| Crystal | Space group | Method | Pugh's ductility index (B/G) | Longitudinal speed of sound [km/s] | Transverse speed of sound [km/s] | Mean acoustic wave velocity [km/s] | Debye temperature TD [K] | κph,min [W m-1 K-1] |
|---|---|---|---|---|---|---|---|---|
| AgC2N3 | P3_121 | r2SCAN+rVV10 | 4.24 | 2.85 | 1.21 | 1.36 | 171 | 0.52 |